gas-phase dissociation ZnH(hmds) → Zn(hmds) + H, hmds: bis(trimethylsilyl)amido by PBE0-D3(BJ)//ωB97X-D3(BJ) (remark: not checked against measurements) → bond dissociation energy at 0 K 3.35 eV